DFT results

According to r2SCAN meta-GGA, PdNi₇ (space group P6̄m2, hexagonal) has a bulk modulus of 205 GPa.